Computed values

Task: estimate the HSE06 on r2SCAN geometries result for a Ga atom (bonded to 4 O at 1.81 to 1.85 Å) in InGaZnO4 in the amorphous phase (defect-free, quenched sample 6) (remark: such values missed their lab check; a learned potential made the glass).
Answer: NQCC C_Q for Ga-71 8.5 MHz